Gallium replacing platinum (GaPt) (site 2 of 3) in Sr2Pt4NiGe3 [P-4m2] (Ga doping level: 12.5%) was studied in r²SCAN, where its density of states within about 0.4 eV of the Fermi level equals 0.680 states/eV per atom.
Hg substituting for Al in MgAu8Al2 [P-1] (1 in 6) was studied in r²SCAN+SOC, where its density of states within about 0.4 eV of the Fermi level equals 0.244 states/eV per atom.
Within r²SCAN+SOC, TaNiSi [R-3m] is found to have a density of states within about 0.4 eV of the Fermi level of 0.502 states/eV per atom.
Within LDA, ScFe4Ga4Al4 [I4/mmm] is found to have a density of states within about 0.4 eV of the Fermi level of 0.625 states/eV per atom, a spin polarisation near the Fermi level of -21.23 % and a largest spin moment on one atom of 1.231 μB.
FePd9Ag2 [P4/mmm] was studied in PBEsol, where its density of states within about 0.4 eV of the Fermi level equals 0.959 states/eV per atom, its spin polarisation near the Fermi level equals -18.87 % and its largest spin moment on one atom equals 3.319 μB.
Ag2RhCl6 [R-3] was studied in PBEsol, where its density of states within about 0.4 eV of the Fermi level equals 0.879 states/eV per atom.
Within TM, As substituting for P in Ni2PO5 [Fddd] (1 in 4) is found to have a density of states within about 0.4 eV of the Fermi level of 0.219 states/eV per atom, a net spin moment of the cell of 0.003 μB and a largest spin moment on one atom of 1.324 μB.
Within r²SCAN, a neutral vacant zinc site (VZn) in MgTi2Pd4Zn [R-3m] (32 atoms per supercell) is found to have a density of states within about 0.4 eV of the Fermi level of 0.802 states/eV per atom.
Within PBEsol, a neutral Al interstitial in Mg9In2Al [P4/mmm] (48-atom cell) is found to have a density of states within about 0.4 eV of the Fermi level of 0.397 states/eV per atom.
Within AM05, ScRh2Si2 [I4/mmm] is found to have a density of states within about 0.4 eV of the Fermi level of 0.444 states/eV per atom.
Within PBEsol, zirconium replacing titanium (ZrTi) (site 3 of 3) in HfTi3Al2C2 [P3m1] (1 of 12 replaced) is found to have a density of states within about 0.4 eV of the Fermi level of 0.392 states/eV per atom.
chromium diboride [P6_3/mmc] was studied in r²SCAN, where its density of states within about 0.4 eV of the Fermi level equals 0.354 states/eV per atom.
Au substituting for Ti in Ti3Pt [Pm-3n] (1 in 24) was studied in r²SCAN, where its density of states within about 0.4 eV of the Fermi level equals 1.030 states/eV per atom.
Within PBEsol, magnesium replacing silicon (MgSi) in ThSi2-type yttrium disilicide (1 of 20 replaced) is found to have a density of states within about 0.4 eV of the Fermi level of 0.417 states/eV per atom.
PrPdGa [Pnma] was studied in HSE06, where its density of states within about 0.4 eV of the Fermi level equals 0.431 states/eV per atom, its spin polarisation near the Fermi level equals 13.02 % and its largest spin moment on one atom equals 2.012 μB.
A neutral Ca interstitial in Ca3Mg8La [R3m] (48-atom cell) was studied in HISS, where its density of states within about 0.4 eV of the Fermi level equals 0.533 states/eV per atom.
Within r²SCAN, a neutral Sr interstitial in Sr8Sb5S [I-4] (28-atom cell) is found to have a density of states within about 0.4 eV of the Fermi level of 0.003 states/eV per atom.
Ca2Ni3AlSi4 [P-4m2] was studied in HISS, where its density of states within about 0.4 eV of the Fermi level equals 0.304 states/eV per atom.
CaMgCu2P2 [P-3m1] was studied in HISS, where its density of states within about 0.4 eV of the Fermi level equals 0.019 states/eV per atom.
Rhenium replacing iron (ReFe) (6-fold site) in ferroferric oxide [I4_1/amd] (1 of 12 replaced) was studied in LDA (remark: doubtful), where its density of states within about 0.4 eV of the Fermi level equals 1.035 states/eV per atom, its spin polarisation near the Fermi level equals -37.62 %, its net spin moment of the cell equals 41.33 μB and its largest spin moment on one atom equals 3.603 μB.
Within HISS, TiMn3Ir2Al2 [P-4m2] is found to have a density of states within about 0.4 eV of the Fermi level of 0.239 states/eV per atom, a spin polarisation near the Fermi level of 50.58 % and a largest spin moment on one atom of 4.200 μB.
Within rev-vdW-DF2, La4PdPSeS [P2/m] is found to have a density of states within about 0.4 eV of the Fermi level of 0.638 states/eV per atom.
D019 MoCo3 [P6_3/mmc] was studied in PBEsol+SOC, where its density of states within about 0.4 eV of the Fermi level equals 0.913 states/eV per atom, its largest spin moment on one atom equals 0.317 μB and its largest orbital moment on one atom, in size equals 0.010 μB.
NiAl4 [I4/mmm] was studied in r²SCAN+rVV10 (remark: doubtful), where its density of states within about 0.4 eV of the Fermi level equals 0.367 states/eV per atom.